beta-mercury diiodide, pressurized to 1 GPa by HSE06+D3 => lowest optical phonon frequency at Γ (imaginary shown as negative) 10.20 cm^-1